Simulation summary

tetragonal CaRb2Cl2I2 (space group I4/mmm, No. 139) was studied in DFT (LDA), where its mean electron mass equals 0.33 m_e.